Simulation summary

| compound | system | theory | remark | result |
|---|---|---|---|---|
| one N atom replacing one O atom in a-InGaZnO<sub>4</sub> cooled at a rate of 3 K ps⁻¹ | O site coordinated by one Zn (1.96 Å), one Ga (2.02 Å) and two In (2.19, 2.26 Å) in the pristine host | DFT-HSE06 | a learned potential made the glass; not checked against measurements, and a related check on crystals missed; a single hole may be bound too weakly; one site in one model | transition level below conduction band (+1/0) 0.71 eV; transition level below conduction band (0/-1) 1.16 eV; transition level above valence band (+1/0) 1.78 eV; transition level above valence band (0/-1) 1.33 eV |
| oxygen interstitial defect in a-Ga-Zn-O, Ga/Zn = 1/5 | O_a–O_b peroxo species when q = 0, r(O_a–Zn) = 1.93, 1.95 Å, r(O_b–Zn) = 1.95 Å, r(O_b–Ga) = 1.98 Å | HSE06 (relaxed in HSE06) | a learned potential made the glass; not checked against measurements, and a related check on crystals missed; one site in one model | transition level below conduction band (0/-1) 0.55 eV; transition level below conduction band (-1/-2) 1.51 eV; transition level above valence band (0/-2) 1.50 eV; transition level above valence band (0/-1) 1.98 eV; transition level above valence band (-1/-2) 1.02 eV |